Calculations on In-substituted 3C-SiC (F-43m) at a doping level of 1.5×10²¹ atoms/cm³ (3.12% of C lattice positions) (periodic array of neutral dopants, at the undoped r2SCAN lattice, no spin-orbit coupling) with HSE06 on r2SCAN geometries (remark: not checked against measurements) yield a calculated mean energy of the second-lowest minority-spin In p level in the gap (above the valence band edge) of 2.24 eV, a calculated bottom of the second-lowest minority-spin In p level in the gap (above the valence band edge) of 2.24 eV, a calculated top of the second-lowest minority-spin In p level in the gap (above the valence band edge) of 2.24 eV, a filling of the second-lowest minority-spin In p level in the gap of 50 % and a share on In of the second-lowest minority-spin In p level in the gap of 31 %.